Simulation summary

We ran optB88-vdW//rev-vdW-DF2 on adsorbed SiHI₂ on Si-terminated CoSi₂(111) carrying 6.3 pre-adsorbed I per nm² (slab area 1.12 × 10⁻¹⁴ cm² per cell) (remark: the same calculation in rev-vdW-DF2 missed its lab check on clean surfaces; an adsorbed state may be short-lived) and found that its adsorption energy relative to that on the clean surface (positive = destabilized) is 1.01 eV.